DFT results

r²SCAN run on orthorhombic Co3Pt5 (Cmmm) finished: max. atomic moment = 2.24 Bohr magnetons, magnetic polarization J = 0.85 T, absolute value of the spin polarization at EF = 42 %, energetic preference for ferromagnetism over the lowest-lying alternative ordering = 11 meV per magnetic atom
r²SCAN run on W2Mo3 (I4/mmm), (110) surface finished: work function φ = 4.7 eV
r2SCAN+rVV10 run on orthorhombic Er2Se4Sr(100) slab (Pnma) (remark: 4f levels left out) finished: ionization potential (IP) = 5.0 eV
r²SCAN run on Ca7MgPt24O48 (Cmmm) finished: formation energy per atom = -1.2 eV/atom
r2SCANh run on Y2TlTe (Cmcm) finished: net spin moment = 0.0 μ_B/atom
r2SCAN+U+rVV10 run on CaCu2O4 (I41/amd), (103) surface (remark: perhaps lowered by a distortion) finished: surface energy = 1.0 J/m^2
r²SCAN run on orthorhombic AlNaO2 (Pna21) finished: modulus of rigidity (G) = 47 GPa, modulus of elasticity in tension = 119 GPa
GW (G0W0@r2SCAN) run on Mg2Al2S5 (P-3m1) finished: calculated electronic band gap = 3.9 eV